Calculated properties

crystal	symmetry	case	method	remark	result
hexagonal lanthanum oxide	P3̄m1	Ba substitutional on La	DD-RSH-CAM	this charge state isn't settled	distance from the Ba atom to its nearest neighbour, O (charge +3) 2.45 Å; displacement of the Ba atom from the lattice site (charge +3) 0.26 Å
unsupported (001) nanosheet comprising 6 cationic layers of m-ZrO₂ (P21/c)	-	2×1 cell, bare, doped with 2 N for O and 1 O vacancy per 54 Å² cell, dopants in the second cation layer	r2SCAN+rVV10	this method missed its lab check; includes a move of the O vacancy to the surface; the doped film is only metastable with the dopants in the middle	segregation energy from the film's middle (negative if favorable) -0.306 eV per N
amorphous Ga-Zn oxide (Ga:Zn = 2:1)	-	Zn atom (bonded to 4 O at 1.89 to 2.02 Å), defect-free, quenched sample 3	r²SCAN	such values missed their lab check; a learned potential made the glass	quadrupole coupling C_Q of ⁶⁷Zn 18.0 MHz; field-gradient asymmetry η 0.77
WSi2	I4/mmm	Ir migration by the vacancy mechanism, on W's site, paired with a vacancy of W	RPBE on r2SCAN geometries	not checked against measurements; may not be converged with the cell's size	solute-vacancy binding energy (positive if they attract) 0.29 eV
zircon (ZrSiO₄)	-	F substitutional on O, charge 0, spin 1/2, about Cs symmetry, nucleus: Si with 4 O at 1.63 to 1.64 Å, 3.65 Å from the atom with the most spin	DD-PBE0 on HSE06 geometries	this charge is never the stable one; the isotropic part lacks core polarization	isotropic ²⁹Si hyperfine coupling a -13.5 MHz; axial ²⁹Si hyperfine coupling b (A∥ = a + 2b) -0.54 MHz
borosilicate glass (Si₃₀B₈O₇₂ model, Si:B = 15:4)	-	reaction Si-O + NH3 → Si-NH2 + H-O of one molecule with one Si-O bond, at one 1.61 Å bond picked as typical, with the attacked Si bonded to 4 O, and the leaving O to 2 Si at an angle of 148° to the bond	r2SCAN on r2SCAN+rVV10 geometries	not checked against measurements; the glass is a bond-switching model	energy of the molecule beside the bond before it reacts (relative to the free gas and the empty glass) -0.24 eV
monoclinic IGZO (InGaZnO₄)	P2/m	complex formed by a N substitutional on O and a N substitutional on O, Ga and Zn ordered in rows, charge +2, spin 1, on the O site with 2 Ga and 2 Zn at a mean 1.99 Å and the O site with 3 In and 1 Zn at a mean 2.12 Å, about C1 symmetry, nucleus: Zn with 3 O at 1.89 to 2.02 Å and 2 N at 2.01 to 2.19 Å, 2.01 Å from the atom with the most spin	HSE06	the ground state is unsure	quadrupole coupling eQVzz/h of ⁶⁷Zn -29.5 MHz; field-gradient asymmetry η 0.85; net spin on the atom (in its Voronoi cell) 0.037 electrons; net s spin on the atom (in its PAW sphere) -0.006 electrons; net p spin on the atom (in its PAW sphere) 0.002 electrons; net d spin on the atom (in its PAW sphere) 0.032 electrons
*CH₃CH₂CH₃ → *CH₃CH₂CH₂ + *H on NiAl(100) (Al-terminated)	-	-	rev-vdW-DF2	this method missed its lab check	activation barrier from the adsorbed reactant 0.93 eV; energy of the transition state relative to the gas-phase reactant 0.65 eV
gaseous Se(hmds)	-	name: (bis(trimethylsilyl)amido)selenium	ωB97M-V//ωB97X-D3(BJ)	not checked against measurements; a ground state's spin is unsure	adiabatic ionization energy 7.43 eV
amorphous In-Ga oxide (In:Ga = 1:2)	-	Ga atom (bonded to 4 O; 3.61 Å from the defect) at an O vacancy (charge 0; the missing O was bonded to 2 In and 1 Ga; nearest metals In at 1.6 Å, Ga at 1.8 Å, In at 2.7 Å, Ga at 3.0 Å and Ga at 3.3 Å)	r²SCAN	such values missed their lab check; a learned potential made the glass	quadrupole coupling C_Q of ⁷¹Ga 19.7 MHz; field-gradient asymmetry η 0.71
alpha-alumina	-	complex formed by a Ga substitutional on Al and a Ge substitutional on Al, charge 0, spin 1/2, about C3 symmetry, nucleus: O with 2 Al at 1.84 to 1.85 Å, 1 Ga at 2.05 Å and 1 Ge at 2.12 Å, 2.12 Å from the atom with the most spin, mean of 3 alike	DD-PBE0 on HSE06 geometries	this charge is never the stable one	isotropic ¹⁷O hyperfine coupling a -59.8 MHz; axial ¹⁷O hyperfine coupling b (A∥ = a + 2b) -10.6 MHz; quadrupole coupling eQVzz/h of ¹⁷O 2.40 MHz; net spin on the atom (in its Voronoi cell) 0.063 electrons
gas-phase oxidative addition NbCp(CO)3 + SiH2Cl2 → Nb(SiH2Cl)CpCl(CO)3	-	-	ωB97M-V//ωB97X-D3(BJ)	this method missed its lab check on transition metals' reaction enthalpies	reaction enthalpy at 298 K -117.3 kJ/mol; Gibbs energy of reaction at 100 °C and 1 bar -49.0 kJ/mol; Gibbs energy of reaction at 200 °C and 1 bar -30.6 kJ/mol; Gibbs energy of reaction at 300 °C and 1 bar -12.4 kJ/mol; Gibbs energy of reaction at 400 °C and 1 bar 5.7 kJ/mol
β-Ga2O3	C2/m	Sr on Ga's site, on the Ga site with 6 O neighbours at a mean 2.00 Å, net spin 2 μB at charge +1 and 1 μB at charge 0, in a metastable form at charge 0	r²SCAN	the same atoms are lower as another defect; one charge would lose its carrier to a band; such values missed their lab check	effective phonon energy (charge +1, along the +1/0 configuration coordinate) 26 meV; relaxation energy (charge 0, from the geometry of charge +1) 0.74 eV; Huang Rhys factor (charge 0, from the geometry of charge +1) 17; effective phonon energy (charge 0, along the +1/0 configuration coordinate) 34 meV; emission width at 0 K (electron capture at charge +1) 0.44 eV
Ti substituting for Mo at the coincidence interface of tetragonal MoSi2(110) with bcc Ta(110)	-	most stable site, one solute atom per 1.06 nm², matched at 3:7 surface cells, rotated by 24.7°, Ta strained by 1.4% and -3.1%	r²SCAN	an idealized interface, with no sites tried inside the Ta	shortest Ti-Si distance from the solute 2.60 Å; shortest Ti-Ta distance from the solute 2.70 Å; shortest Ti-Mo distance from the solute 3.07 Å; Bader charge of the Ti solute 1.16 e; Hirshfeld magnetic moment of the Ti solute 0.00 μB; Voronoi volume of the Ti solute 14.1 Å³
β-Si₃N₄(0001) surface terminated with 6.0 NH₂ and 6.0 NH per nm²	-	band of the N-H stretch of hydrogen-bonded NH bonded to Mo and Si (one mode per cell) at the reacting site after the step N-H* + Mo(NtBu)2(NMe2)2 → N-Mo(NtBu)2(NMe2)* + HNMe2, 1.5 nm² cell	PBEsol	the product may have lower forms	mean length of the stretching bonds 1.043 Å
interstitial hydrogen in amorphous indium tungsten oxide (In:W = 14:1)	-	mean over sites	HSE06 (relaxed in HSE06)	a learned potential made the glass; not checked against measurements	lowest single-hop barrier (charge +1, the proton moves to another O) 0.59 eV
germanium (Ge)	Fd3̄m	periodically ordered alloy containing 1 Zn_Ge per 16 Ge lattice sites, neutral Ge15Zn cell of symmetry F-43m	r²SCAN	good to about 1 Å³	volume change per Zn atom (from the pure host) -0.5 Å³
In-Ga-Zn oxide (amorphous, 10:1:1 metal atomic ratio)	-	O atom (bonded to 4 In; 3.09 Å from the defect) (the higher in coupling of 2 such) at an O vacancy holding two H (charge +2; as one H on metal and a hydroxyl; the missing O was bonded to 2 In and 1 Ga; nearest metals Ga at 1.8 Å, In at 2.0 Å, In at 2.3 Å, In at 3.2 Å and In at 3.5 Å)	LAK on r2SCAN geometries	such values missed their lab check; a learned potential made the glass	quadrupole coupling C_Q of ¹⁷O 1.82 MHz
MFM capacitor of tetragonal (P4mm) PbZr₀.₅Ti₀.₅O₃ (001) with its TiN(001) top and bottom electrodes shorted	-	16 cation planes thick, ending in (Zr,Ti)O2 below and PbO above, ordered alloy, rock-salt TiN strained to fit the film, abrupt single-domain model	PBEsol on r2SCAN+rVV10 geometries	not checked against measurements; the electrode is strained by up to 5.5%; sensitive to spin; a band edge may be pinned at the Fermi level; carriers spilled into the film in r2SCAN+rVV10, so barriers and fields reflect a pinned band edge, not the interface; electrons in the film probably pin an interface's barrier	difference between the polarities in the two interfaces' mean electron barrier (polarized up minus down) 0.37 eV
amorphous InZnO_x (In/Zn = 1/2)	-	Zn atom (bonded to 4 O; to 5 O without the defect; 1.80 Å from the defect) at an O vacancy (charge 0; the missing O was bonded to 1 In and 3 Zn; nearest metals Zn at 1.5 Å, Zn at 1.7 Å, Zn at 1.8 Å, In at 2.8 Å and In at 2.9 Å)	HSE06 on r2SCAN geometries	such values missed their lab check; a learned potential made the glass	quadrupole coupling C_Q of ⁶⁷Zn -24.8 MHz
an O vacancy near the interface of amorphous Al2O3 on SnO(001)	-	3.8 Å into the amorphous Al2O3 from interface 2, at a site bonded to 3 Al, Fermi level at the VBM of SnO, against O2 molecules	r2SCAN+rVV10	one site in one model; a nearby site is lower; a lower state of another sort isn't counted; not converged with the cell's size; a lower structure may be missing; not checked against measurements	formation energy (charge +2) 8.77 eV
bulk crystalline MnCl₂	R-3m	etch reaction MnCl2(s) + 2 CH3OH(g) → Mn(OCH3)2(g) + 2 HCl(g)	rev-vdW-DF2//r2SCAN+rVV10	only r2SCAN+rVV10 has a lab check's verdict	overall reaction energy per atom removed 3.42 eV
surface reaction N₂H₄* → NH₂NH* + H* over Mo(110) in the presence of 2.3 adsorbed acac groups per nm²	-	1.75 nm² cell, acac: acetylacetonate	harmonic transition-state theory on rev-vdW-DF2	this method missed its lab check on clean surfaces' barriers; the layer has a lower arrangement that the search missed	log10 of the forward rate constant in s⁻¹ (200 °C) 4.8; log10 of the forward rate constant in s⁻¹ (300 °C) 6.3; log10 of the forward rate constant in s⁻¹ (400 °C) 7.4; log10 of the backward rate constant in s⁻¹ (300 °C, per site at unit coverages) -2.0
a single Co adatom on one layer of pseudomorphic Re on Ru(0001)	-	-	r2SCAN+rVV10	the added element's arrangement is assumed	distance to the nearest Re atom (at the easiest hop's saddle) 2.41 Å; height above the clean surface's outermost atom (at the easiest hop's saddle) 1.96 Å; Bader charge (at the easiest hop's saddle) 0.17 e; magnitude of its Hirshfeld spin moment (at the easiest hop's saddle) 2.09 μB